Calculated properties

Q: What does r²SCAN give for a Zn atom (bonded to 4 O; to 5 O without the defect; 2.41 Å from the defect) at an O vacancy (charge +2; the missing O was bonded to 1 Ga and 2 Zn; nearest metals Zn at 2.3 Å, Zn at 2.4 Å, Ga at 2.5 Å, Zn at 2.9 Å and Ga at 3.0 Å) in amorphous 1:3:6 indium-gallium-zinc oxide (remark: such values missed their lab check; a learned potential made the glass)?
A: The quadrupole coupling C_Q of ⁶⁷Zn is 34.4 MHz and the field-gradient asymmetry η is 0.10.

Q: What does r²SCAN give for a Zn atom (neighbours O at 1.89, 1.96, 1.98 and 2.05 Å; nearest metal Ga at 2.98 Å; 2.34 Å from the defect) at interstitial H (charge +1; as a hydroxyl; nearest metals Zn at 2.3 Å, Ga at 2.4 Å, Zn at 2.5 Å, Ga at 2.7 Å and Ga at 3.2 Å) in amorphous Ga-Zn oxide (Ga:Zn = 2:1) (remark: such values missed their lab check; a learned potential made the glass; includes a lasting rearrangement of the glass; the sign means little, as η is near 1)?
A: The quadrupole coupling C_Q of ⁶⁷Zn is 23.8 MHz and the field-gradient asymmetry η is 0.98.

Q: What does r2SCAN with semicore states give for a Zn atom (bonded to 4 O at 1.96 to 2.05 Å) in non-crystalline In-Zn oxide of metal composition In:Zn = 1:5 (quenched sample no. 5, free of defects) (remark: such values missed their lab check; a learned potential made the glass)?
A: The quadrupole coupling C_Q of ⁶⁷Zn is -20.2 MHz.

Q: What does LAK on r2SCAN geometries give for a Zn atom (bonded to 3 O and 1 H; to 3 O without the defect; 1.69 Å from the defect) at an O vacancy holding two H (charge +2; as one H on metal and a hydroxyl; the missing O was bonded to 2 Ga and 1 Zn; nearest metals Zn at 1.7 Å, Ga at 1.8 Å, Ga at 3.0 Å, Ga at 3.1 Å and Ga at 3.6 Å) in amorphous Ga-Zn oxide (Ga:Zn = 1:1) (remark: such values missed their lab check; a learned potential made the glass; includes a lasting rearrangement of the glass)?
A: The quadrupole coupling C_Q of ⁶⁷Zn is -31.0 MHz.

Task: estimate the r²SCAN result for a Zn atom (neighbours O at 1.92 and 1.94 Å; H at 1.53 Å; nearest metal Zn at 2.87 Å; 1.53 Å from the defect) at an O vacancy with one H 3.0 Å away (charge -1; as H on metal; the missing O was bonded to 2 In and 1 Zn; the metals nearest to the vacant site are In at 1.4 Å, In at 2.4 Å, Zn at 2.6 Å, Ga at 3.1 Å and In at 3.7 Å) in a-InGaZnO4 at a low density of 4.75 g/cm³ (remark: such values missed their lab check; a learned potential made the glass; metals trap two of the electrons, and in HSE06 such forms are almost never as stable as charge +1).
Answer: quadrupole coupling C_Q of ⁶⁷Zn 51.8 MHz and field-gradient asymmetry η 0.63

Task: estimate the r²SCAN result for a Zn atom (bonded to 4 O; 3.49 Å from the defect) at an O vacancy holding two H (charge 0; as two H on metals; the missing O was bonded to 4 Zn; nearest metals Zn at 2.0 Å, Zn at 2.1 Å, Zn at 2.4 Å, Zn at 2.8 Å and Zn at 2.9 Å) in non-crystalline Ga-Zn oxide of metal composition Ga:Zn = 1:5 (remark: such values missed their lab check; a learned potential made the glass; includes a lasting rearrangement of the glass).
Answer: quadrupole coupling C_Q of ⁶⁷Zn -36.5 MHz and field-gradient asymmetry η 0.17

Q: What does LAK on r2SCAN geometries give for a Zn atom (bonded to 4 O; 3.15 Å from the defect) at an O vacancy with one H 2.0 Å away (charge -1; as H on metal; the missing O was bonded to 1 In, 1 Ga and 1 Zn; the metals nearest to the vacant site are Zn at 1.6 Å, Ga at 1.7 Å, In at 2.3 Å, Zn at 3.4 Å and In at 3.4 Å) in amorphous 5:1:6 indium-gallium-zinc oxide (remark: such values missed their lab check; a learned potential made the glass; it may ionize in a larger cell; metals trap two of the electrons, and in HSE06 such forms are almost never as stable as charge +1)?
A: The quadrupole coupling C_Q of ⁶⁷Zn is -17.6 MHz.

Q: What does r²SCAN give for a Zn atom (bonded to 6 O; to 5 O without the defect; 2.62 Å from the defect) at interstitial H (charge -1; as a hydroxyl; nearest metals Zn at 2.4 Å, Zn at 2.5 Å, Zn at 2.5 Å, Zn at 2.6 Å and In at 3.0 Å) in non-crystalline In-Zn oxide of metal composition In:Zn = 2:1 (remark: such values missed their lab check; a learned potential made the glass; it may ionize in a larger cell; metals trap two of the electrons, and in HSE06 such forms are almost never as stable as charge +1)?
A: The quadrupole coupling C_Q of ⁶⁷Zn is -15.1 MHz and the field-gradient asymmetry η is 0.53.

Task: estimate the LAK on r2SCAN geometries result for a Zn atom (bonded to 4 O; 3.94 Å from the defect) at an O vacancy with one H 2.4 Å away (charge -1; as H on metal; the missing O was bonded to 2 In and 2 Zn; the metals nearest to the vacant site are In at 1.8 Å, Zn at 2.2 Å, In at 2.4 Å, Zn at 2.4 Å and Zn at 3.5 Å) in amorphous In-Zn oxide (In:Zn = 1:2) (remark: such values missed their lab check; a learned potential made the glass; it may ionize in a larger cell; metals trap two of the electrons, and in HSE06 such forms are almost never as stable as charge +1).
Answer: quadrupole coupling C_Q of ⁶⁷Zn -11.6 MHz

Q: What does r²SCAN give for a Zn atom (bonded to 5 O; 3.63 Å from the defect) at an O vacancy (charge 0; the missing O was bonded to 1 In, 1 Ga and 1 Zn; nearest metals Ga at 1.4 Å, Zn at 1.6 Å, In at 2.1 Å, Zn at 3.3 Å and Zn at 3.4 Å) in amorphous 5:1:3 indium-gallium-zinc oxide (remark: such values missed their lab check; a learned potential made the glass)?
A: The quadrupole coupling C_Q of ⁶⁷Zn is 22.4 MHz and the field-gradient asymmetry η is 0.63.

Q: What does HSE06 on r2SCAN geometries give for a Zn atom (bonded to 4 O; 3.33 Å from the defect) at an O vacancy holding two H (charge 0; as two H on metals; the missing O was bonded to 4 In; nearest metals In at 2.2 Å, In at 2.3 Å, In at 2.4 Å, In at 2.8 Å and Zn at 3.0 Å) in amorphous 2:1:3 indium-gallium-zinc oxide (remark: such values missed their lab check; a learned potential made the glass)?
A: The quadrupole coupling C_Q of ⁶⁷Zn is 19.4 MHz.

Q: What does LAK on r2SCAN geometries give for a Zn atom (bonded to 4 O; 3.47 Å from the defect) at an O vacancy holding one H (charge -1; as H on metal; the missing O was bonded to 1 Ga and 3 Zn; nearest metals Ga at 1.8 Å, Zn at 2.1 Å, Zn at 2.2 Å, Zn at 2.8 Å and Zn at 3.2 Å) in amorphous Ga-Zn oxide (Ga:Zn = 1:2) (remark: such values missed their lab check; a learned potential made the glass; metals trap two of the electrons, and in HSE06 such forms are almost never as stable as charge +1)?
A: The quadrupole coupling C_Q of ⁶⁷Zn is 34.3 MHz.

Task: estimate the LAK on r2SCAN geometries result for a Zn atom (with a share of the trapped electrons; neighbours O at 1.95, 2.00 and 2.24 Å; nearest metal In at 2.56 Å; 4.37 Å from the defect) at interstitial H (charge -1; as a hydroxyl; nearest metals Zn at 2.4 Å, Zn at 2.5 Å, In at 2.7 Å, In at 2.9 Å and In at 3.0 Å) in amorphous In-Ga-Zn oxide (In:Ga:Zn = 2:1:2) (remark: such values missed their lab check; a learned potential made the glass; it may ionize in a larger cell; metals trap two of the electrons, and in HSE06 such forms are almost never as stable as charge +1; includes a lasting rearrangement of the glass).
Answer: quadrupole coupling C_Q of ⁶⁷Zn 21.8 MHz and field-gradient asymmetry η 0.15

Q: What does r²SCAN give for a Zn atom (bonded to 4 O; 3.46 Å from the defect) at an O vacancy holding one H (charge -1; as H on metal; the missing O was bonded to 2 In and 1 Ga; nearest metals In at 2.0 Å, Ga at 2.2 Å, In at 2.3 Å, In at 3.4 Å and Ga at 3.6 Å) in amorphous 3:1:1 indium-gallium-zinc oxide (remark: such values missed their lab check; a learned potential made the glass; metals trap two of the electrons, and in HSE06 such forms are almost never as stable as charge +1)?
A: The quadrupole coupling C_Q of ⁶⁷Zn is 38.9 MHz and the field-gradient asymmetry η is 0.32.

Task: estimate the r²SCAN result for a Zn atom (bonded to 4 O; 3.92 Å from the defect) at an O vacancy (charge 0; the missing O was bonded to 4 Zn; nearest metals Zn at 1.6 Å, Zn at 1.8 Å, Zn at 1.9 Å, Zn at 2.1 Å and Zn at 3.5 Å) in non-crystalline In-Zn oxide of metal composition In:Zn = 1:3 (remark: such values missed their lab check; a learned potential made the glass).
Answer: quadrupole coupling C_Q of ⁶⁷Zn 25.8 MHz and field-gradient asymmetry η 0.53

Task: estimate the HSE06 on r2SCAN geometries result for a Zn atom (bonded to 4 O; 3.76 Å from the defect) at interstitial H (charge -1; as H on metal; nearest metals Zn at 1.6 Å, In at 1.9 Å, Ga at 2.5 Å, Ga at 3.0 Å and Ga at 3.4 Å) in amorphous 1:1:2 indium-gallium-zinc oxide (remark: such values missed their lab check; a learned potential made the glass; usually not the lowest form at this charge; includes a lasting rearrangement of the glass).
Answer: quadrupole coupling C_Q of ⁶⁷Zn -28.4 MHz

Task: estimate the r²SCAN result for a Zn atom (neighbours O at 1.91, 1.94, 2.05 and 2.32 Å; nearest metal Ga at 3.00 Å; 2.55 Å from the defect) at an O vacancy (charge +2; the missing O was bonded to 1 In, 1 Ga and 1 Zn; nearest metals Zn at 2.5 Å, In at 2.8 Å, Ga at 2.9 Å, Ga at 3.2 Å and Zn at 3.3 Å) in amorphous In-Ga-Zn oxide (In:Ga:Zn = 1:2:1) (remark: such values missed their lab check; a learned potential made the glass).
Answer: quadrupole coupling C_Q of ⁶⁷Zn 36.5 MHz and field-gradient asymmetry η 0.77